Computed values

According to r2SCAN on HSE06 geometries, the (V(Ga) + H(i)) complex in ZB GaAs (charge -1, spin 1/2, about Cs symmetry, nucleus: As with 3 Ga at 2.43 to 2.46 Å, with the most spin, mean of 2 alike) (remark: probably depends on the cell's size; the isotropic part lacks core polarization; in a test radical the isotropic part was over 25% off the all-electron value) has a ⁷⁵As isotropic hyperfine coupling constant a_iso of 281 MHz and a ⁷⁵As anisotropic hyperfine constant b (A∥ = a + 2b) of 75.5 MHz. At the r2SCAN on HSE06 geometries level, As on Si's site in alpha-quartz SiO2 (space group P3221) (charge 0, spin 1/2, about C2 symmetry, nucleus: As with 4 O at 1.74 to 1.82 Å, part of the defect and with the most spin) (remark: this charge is never the stable one; the isotropic part lacks core polarization; in a test radical the isotropic part was over 25% off the all-electron value) shows a ⁷⁵As isotropic hyperfine coupling constant a_iso of 3951 MHz and a ⁷⁵As anisotropic hyperfine constant b (A∥ = a + 2b) of 81.7 MHz.